CdBe3Te4 in I-42m, No. 121
functional: DD-RSH-CAM with spin-orbit coupling
computed excess of the least direct gap over the band gap by DD-RSH-CAM: 0.00 eV

HgZn2Si3As6 in Fdd2, No. 43
functional: DD-RSH-CAM with spin-orbit coupling
computed excess of the least direct gap over the band gap by DD-RSH-CAM: 0.00 eV

Al5SbAs4 in I-4, No. 82
functional: DD-RSH-CAM with spin-orbit coupling
computed excess of the least direct gap over the band gap by DD-RSH-CAM: 0.50 eV

CuBe2GaSe4 in I-4, No. 82
functional: DD-RSH-CAM with spin-orbit coupling
computed excess of the least direct gap over the band gap by DD-RSH-CAM: 0.00 eV